First-principles data

* 4H-SiC (P63mc), As on Si's site next to Ti on Si's site, 4H polytype, charge 0, spin 1/2, on the hexagonal site of Si and the quasi-cubic site of Si, about Cs symmetry, nucleus: Si with 4 C at 1.85 to 1.91 Å, 2.96 Å from the atom with the most spin, mean of 2 alike: PBEsol on HSE06 geometries (remark: the isotropic part lacks core polarization) isotropic ²⁹Si hyperfine coupling a -14.5 MHz, axial ²⁹Si hyperfine coupling b (A∥ = a + 2b) -0.62 MHz